Calculated properties

Within r²SCAN, hexagonal LaRh6SiAs3 in #187 is found to have an energy of formation of -0.87 eV per atom.